Simulation summary

Crystal & Symmetry & System & Method & Electronic density of states near the Fermi level (within about 0.2 eV) [states/eV per atom] \\
\hline
SrCu2O3 & Cmmm & shear strain of +2.4% between the [001] and [010] directions & MVS & 0.301 \\